Computed values

formula & system & theory & remark & result \\
\hline
S-covered Rh(100) at a coverage of 10.5 S atoms/nm², starting from the clean surface & reaction S(g) → S(surface), 1.15 nm² supercell & r²SCAN+rVV10 & this method missed its lab check; a rebuilt layer, which a real surface needn't reach; its electronic state is in doubt; r2SCAN+rVV10's magnetism here may be an artefact & average reaction energy from zero to this coverage -5.28 eV \\
AlN(0001), with three F for every four top Al atoms, after replacing 6.0 N per nm² by 3 F each & reaction N(surface) + 3/2 F2(g) → 3 F(surface) + 1/2 N2(g), 1.00 nm² cell & RPBE//r²SCAN+rVV10 & not checked against measurements; a rebuilt layer, which a real surface needn't reach; the polar slab has an unscreened field & average reaction energy from zero to this coverage -10.50 eV \\
I-covered Ru(10-10) at a coverage of 6.5 I atoms/nm², starting from the clean surface & reaction HI(g) → I(surface) + 1/2 H2(g), 0.92 nm² supercell & RPBE//r²SCAN+rVV10 & r2SCAN+rVV10 missed its lab check; its electronic state is in doubt; r2SCAN+rVV10's magnetism here may be an artefact & average reaction energy from zero to this coverage -1.57 eV \\
initially clean amorphous Al2O3 with 7.2 O atoms per nm² each replaced by 2 Cl & reaction O(surface) + 2 HCl(g) → 2 Cl(surface) + H2O(g), 1.11 nm² supercell & RPBE//r²SCAN+rVV10 & not checked against measurements; a rebuilt layer, which a real surface needn't reach; one patch of a glass that a learned potential made & mean differential reaction energy over the coverage step from 5.4 per nm² to this coverage -0.02 eV \\
initially unpassivated, dimerized germanium (100) in the buckled p(2×2) structure, after adsorbing 4.7 iodine atoms per nm² & reaction 1/2 I2(g) → I(surface), 1.28 nm² supercell & r²SCAN+rVV10 & this method missed its lab check on metals & average reaction energy from zero to this coverage -1.65 eV; mean differential reaction energy over the coverage step from 3.1 per nm² to this coverage -1.57 eV \\
(10-10) surface of GaN, capped with one NH2 per top-layer Ga and one H per top-layer N, after uptake of 2.0 HF per nm² & reaction HF(g) → HF(surface, split or whole), 0.99 nm² supercell & r²SCAN+rVV10 & not checked against measurements & average reaction energy from zero to this coverage -1.47 eV; mean differential reaction energy over the coverage step from 1.0 per nm² to this coverage -1.51 eV \\
O-covered Nb(110) at a coverage of 1.1 O atoms/nm², starting from the clean surface & reaction O(g) → O(surface), 0.92 nm² supercell & r²SCAN+rVV10 & this method missed its lab check & average reaction energy from zero to this coverage -7.99 eV \\
N-covered Mo(211) at a coverage of 6.2 N atoms/nm², starting from the clean surface & reaction NH3(g) → N(surface) + 3/2 H2(g), 0.97 nm² supercell & rev-vdW-DF2//r²SCAN+rVV10 & r2SCAN+rVV10 missed its lab check; r2SCAN+rVV10's magnetism here may be an artefact & average reaction energy from zero to this coverage -0.75 eV \\
F-covered W(100) at a coverage of 2.5 F atoms/nm², starting from the clean surface & reaction F(g) → F(surface), 0.80 nm² supercell & RPBE//r²SCAN+rVV10 & r2SCAN+rVV10 missed its lab check; r2SCAN+rVV10's magnetism here may be an artefact & average reaction energy from zero to this coverage -5.31 eV \\
m-HfO2(001) with 7.6 bridging OH nm⁻², after Br substitution of 3.8 OH nm⁻² & reaction OH(surface) + HBr(g) → Br(surface) + H2O(g), 1.05 nm² supercell & RPBE//r²SCAN+rVV10 & not checked against measurements & mean differential reaction energy over the coverage step from 1.9 per nm² to this coverage 0.14 eV \\
Br-covered Al(100) at a coverage of 3.1 Br atoms/nm², starting from the clean surface & reaction 1/2 Br2(g) → Br(surface), 1.27 nm² supercell & RPBE//r²SCAN+rVV10 & r2SCAN+rVV10 missed its lab check; a rebuilt layer, which a real surface needn't reach & average reaction energy from zero to this coverage -1.61 eV; mean differential reaction energy over the coverage step from 0.8 per nm² to this coverage -1.67 eV \\
initially bare Si0.5Ge0.5(100)-p(2×2) with buckled dimers after adsorption of 1.6 Cl per nm² & reaction Cl(g) → Cl(surface), 1.23 nm² supercell & r²SCAN+rVV10 & this method missed its lab check on metals; one random arrangement of the alloy & average reaction energy from zero to this coverage -3.88 eV \\
fluorinated h-La2O3(0001) with F, rearranged, in which 3.3 O/nm² have each become 2 F & reaction O(surface) + 2 HF(g) → 2 F(surface) + H2O(g), 1.20 nm² supercell & rev-vdW-DF2//r²SCAN+rVV10 & not checked against measurements; a rebuilt layer, which a real surface needn't reach; the slab may be too thin & average reaction energy from zero to this coverage -2.12 eV; mean differential reaction energy over the coverage step from 2.5 per nm² to this coverage -2.35 eV \\
restructured bare (001) surface of monoclinic ZrO2 following exchange of 0.9 oxygen atoms per nm² for 2 F apiece & reaction O(surface) + 2 HF(g) → 2 F(surface) + H2O(g), 1.07 nm² supercell & RPBE//r²SCAN+rVV10 & not checked against measurements; a rebuilt layer, which a real surface needn't reach & average reaction energy from zero to this coverage -2.46 eV \\
F-covered Au(100) at a coverage of 3.0 F atoms/nm², starting from the clean surface & reaction 1/2 F2(g) → F(surface), 1.34 nm² supercell & r²SCAN+rVV10 & this method missed its lab check & average reaction energy from zero to this coverage -2.26 eV; mean differential reaction energy over the coverage step from 0.7 per nm² to this coverage -2.27 eV \\
initially bare CoSi2(111), ending in a Si-Co-Si trilayer, after adsorbing 0.9 N per nm² & reaction 1/2 N2(g) → N(surface), 1.10 nm² cell & r²SCAN+rVV10 & not checked against measurements; a rebuilt layer, which a real surface needn't reach; r2SCAN+rVV10's magnetism here may be an artefact & average reaction energy from zero to this coverage 0.01 eV \\